DFT results

At the ωB97M-V/C-PCM//B3LYP-D4 level, hydrolysis of the Si–N bond in the SiBN cluster model Si(NH₂)₃-NHBH₂ by H2O in aqueous solution (3 additional explicit water molecules, pure water, associative pathway, not the lowest one found) (remark: this method missed its lab check; ωB97M-V's Si-N barriers are far below those from measured etch rates) shows a Gibbs energy barrier at 25 °C (largest rise from the reactants or any minimum reached first) of 107.8 kJ/mol.

At the ωB97M-V/SMD//B3LYP-D4 level, the cleavage of the B–F bond of [B(OH)₂F-F]⁻ by OH⁻ in water (3 additional explicit water molecules, 1 M etchant, dissociative pathway) (remark: this method missed its lab check; continuum solvation is poor at so high a charge) shows a Gibbs energy barrier at 25 °C (largest rise from the reactants or any minimum reached first) of 77.0 kJ/mol, a log10 of the Eyring rate per bond in s⁻¹ (25 °C, 1 mol/L of etchant) of -0.7 and a log10 of the second-order Eyring rate constant per bond in L mol⁻¹ s⁻¹ (25 °C, dilute limit) of -0.7.